Simulation summary

PtPd2Au (C2/m, monoclinic), In on the Au site, 1 in 9 by DFT-PBEsol => substitution energy E_sub -1.33 eV
HfGeSi2O8 (Cmm2, orthorhombic), S on the O site (next to 1 Ge, 1 Hf and 1 Si), 1 in 16 by DFT-PBEsol => substitution energy E_sub 4.49 eV
MgRhF6 (R-3, rhombohedral), Bi on the Rh site, 1 in 4 by DFT-r2SCAN => substitution energy E_sub -1.77 eV
Ag5CuAl4 (Pm, monoclinic), Zn on the Ag site (site 4 of 5), 1 in 20 by DFT-r2SCAN => substitution energy E_sub 0.10 eV
Zn3Mo2O9 (P21/m, monoclinic), Te on the Mo site (site 2 of 2), 1 in 4 by vdW-DF2 (remark: doubtful: it includes the strain energy of another functional's geometry) => substitution energy E_sub 6.18 eV
D03 Fe3Ga, Mg on the Fe site (next to 8 Fe), 1 in 24 by DFT-r2SCAN => substitution energy E_sub 1.34 eV
stannite-type Cu2HgSnSe4, vanadium on the Sn site, 1 in 5 by r²SCAN+rVV10 => substitution energy E_sub -0.57 eV
ZnTe (F-43m), Be substituting for Zn, 1 in 16 by MACE-MPA-0+D3(BJ) (machine-learned potential) => substitution energy E_sub 0.28 eV
A15 Ta3Au (Pm-3n, cubic), Cu on the Ta site, 1 in 24 by DFT-HSE06 => substitution energy E_sub 0.51 eV
WNiP (P31m, trigonal), As on the P site (3-fold site), 1 in 9 by DFT-PBEsol => substitution energy E_sub 1.41 eV
HfZrTaSe6 (P3m1, trigonal), Cl on the Se site (site 2 of 6), 1 in 24 by r²SCAN+D3(BJ) => substitution energy E_sub -0.43 eV
CaBiS2Cl (C2/m, monoclinic), Sb on the Bi site, 1 in 6 by DFT (LDA) (remark: doubtful: it includes the strain energy of another functional's geometry) => substitution energy E_sub 0.26 eV
tetragonal silver indium selenide, vanadium on the In site, 1 in 8 by DFT-r2SCAN => substitution energy E_sub -0.02 eV
Nb3Si2 (P4/mbm), Cr substituting for Nb (6-fold site), 1 in 18 by DFT-HSE06 (remark: doubtful: it includes the strain energy of another functional's geometry) => substitution energy E_sub 1.71 eV
AgAl (Fd-3m, cubic), In on the Al site, 1 in 16 by DFT-r2SCAN => substitution energy E_sub 0.31 eV
2H-niobium disulfide, Y on the Nb site, 1 in 8 by HSE06+D3(BJ) => substitution energy E_sub -0.28 eV
Sr4Pt3P (Pmm2), Hf substituting for Sr (next to 4 P and 3 Pt), 1 in 16 by PET-MAD-S 1.6 (machine-learned potential) => substitution energy E_sub 0.88 eV
HfIrRhSn (I-4m2, tetragonal), Zr on the Hf site, 1 in 8 by PET-OMat-S (machine-learned potential) => substitution energy E_sub 0.06 eV
delafossite copper aluminum oxide (R-3m, rhombohedral), Rh on the Al site, 1 in 7 by DFT-r2SCAN => substitution energy E_sub 5.95 eV
corundum-type indium oxide, Li on the In site, 1 in 12 by DFT-PBEsol => substitution energy E_sub 3.80 eV
Au3Ag7Ga (P3, trigonal), Cd on the Ag site (next to 7 Ag, 2 Au and 2 Ga), 1 in 21 by DFT-PBEsol => substitution energy E_sub -0.13 eV
B2 cobalt aluminide (Pm-3m, cubic), Sb on the Co site, 1 in 16 by SevenNet-0 (machine-learned potential) => substitution energy E_sub 2.87 eV
Ni3InC (R-3m, rhombohedral), Cl on the C site, 1 in 7 by MS1 (remark: doubtful: it includes the strain energy of another functional's geometry) => substitution energy E_sub 1.74 eV
Mg4RhCu3 (P4/mmm, tetragonal), Au on the Rh site, 1 in 4 by DFT-PBEsol => substitution energy E_sub -0.33 eV